Calculated properties

Task: estimate the r2SCAN+rVV10, for the best-conducting or the mean polarisation result for Bi$_3$PTe$_2$ (C2/c).
Answer: lowest plasmon energy for the electric field along the most conductive direction or averaged over directions 16.09 eV

Task: estimate the DFT (r2SCAN) result for a (001)-oriented surface of intermetallic Zr$_2$Zn (I4/mmm).
Answer: work function φ 4.05 eV

Task: estimate the Boltzmann equation in r2SCAN result for Mg2ZnAs2 (P3m1).
Answer: relative coherence contribution to the lattice thermal conductivity at 300 K (BTE, r2SCAN) 11.92 %, ratio of maximum to minimum directional lattice thermal conductivity at 300 K from the Boltzmann transport equation with the r2SCAN functional 1.72, worst-direction phonon thermal conductivity k$_{ph}$ at 300 K (Boltzmann transport, r2SCAN) 1.21 W/mK, average phonon linewidth-to-frequency ratio at 300 K from the Boltzmann transport equation with r2SCAN 4.09 % and average κ$_L$ (r2SCAN, 300 K) 1.78 W/mK

Q: What does DFT (PBEsol) give for the (100) surface of PaC (Fm-3m)?
A: The E$_{surf}$ is 1.48 J/m2.

Task: estimate the r2SCAN+U result for Sr$_3$Fe$_2$O$_5$ (strontium iron oxide) (Immm) (remark: without LO-TO splitting).
Answer: maximum zone-center phonon frequency (no LO-TO splitting) 567 cm^-1

Q: What does DFT (r2SCAN) give for YZrB4 (P6/mmm)?
A: The ΔE$_f$ is -0.85 eV/atom.

Q: What does G0W0 from r2SCAN give for ZrTi2Sb (P42/mmc) (start: r²SCAN)?
A: The excited-electron lifetime at 2 eV from one-shot GW is 3.9 fs, the electron λ$_{inel}$ (2 eV, G₀W₀) is 0.8 nm, the quasihole lifetime at 2 eV from one-shot GW is 2.2 fs, the G0W0 hole inelastic mean free path at 2 eV is 0.5 nm and the electron λ$_{inel}$ (5 eV, G₀W₀) is 0.4 nm.

Q: What does r2SCAN+rVV10 give for the (211) surface of PdInSn2 (P4/mmm)?
A: The E$_{surf}$ is 0.12 J/m2.

Q: What does r2SCANh give for scheelite-type SrMoO4 (I41/a)?
A: The calculated minimum direct band gap is 5.09 eV, the mass per unit volume is 4.71 g/cm^3 and the energy above the lowest-energy combination of other phases is -262 meV atom⁻¹.
In experiments on it, the density is 4.662 g/cm³ (scheelite).

Task: estimate the r2SCAN+rVV10 result for a (110)-oriented surface of Cd$_4$S$_3$Te (I$\bar{4}$2m).
Answer: E$_{surf}$ 0.50 J/m2

Task: estimate the r2SCAN+rVV10 result for AuSb$_3$ (gold antimonide) (R$\bar{3}$m).
Answer: ΔE$_f$ 0.00 eV/atom

Task: estimate the AMSET without the carriers' screening of phonons (r2SCAN's bands fitted to HSE06's, with spin-orbit coupling) result for PbLa$_2$Te$_4$ (lead lanthanum telluride) (I$\bar{4}$2d).
Answer: μ$_e$ (AMSET, 600 K) 10 cm²/(V s), (S²σ)_max (n-type, T = 600 K, AMSET) 4.4 μW/(cm K²), Seebeck coefficient calculated with AMSET at 600 K and an electron concentration of 10¹⁹ cm⁻³ -364 μV/K, maximum figure of merit zT under electron doping at 600 K using an assumed lattice thermal conductivity 0.23, AMSET electron mobility along the second-best axis at 600 K 5 cm²/(V s) and intrinsic electron–polar-phonon scattering rate at 600 K 280.4 per ps

Q: What does hybrid DFT (HSE06) give for ZB indium(III) phosphide?
A: The total magnetic moment per atom is 0.00 μB per atom.

Q: What does DFT (r2SCAN) give for Mn2Fe3Ga3 (Pmmm)?
A: The bulk modulus K is 114 GPa.

Q: What does Boltzmann equation in r2SCAN, with N's mass set to 70 give for GeIn$_2$N$_4$Zn (I$\bar{4}$2m) (temperature: 300, mass of: N, mass: 70.0)?
A: The Tr(κ$_{ph}$)/3 at T = 300 K from the phonon Boltzmann equation at the r2SCAN level, with one atomic species assigned a different mass is 27.57 W/mK, the lattice thermal conductivity along the most conductive direction at 300 K (BTE, r2SCAN, atomic mass of one element changed) is 27.70 W/mK, the minimum over directions of the lattice thermal conductivity κ$_l$ at 300 K from r2SCAN Boltzmann transport with mass substitution on one element is 27.31 W/mK, the κ$_{lat}$ anisotropy ratio (max/min) at 300 K from the r2SCAN phonon BTE with mass substitution on a single element is 1.01, the orientationally averaged lattice thermal conductivity κ$_l$ at 300 K with monoisotopic elements and mass substitution on one species (Peierls–Boltzmann equation, r2SCAN) is 28.09 W/mK and the mean fractional linewidth ⟨Γ/ω⟩ at T = 300 K from the phonon BTE (r2SCAN, one element assigned a different mass) is 0.41 %.

Q: What does hybrid DFT (HSE06) give for Pb$_3$O$_4$ (lead(II,IV) oxide) (Pbam)?
A: The total magnetic moment per atom is 0.00 μB per atom.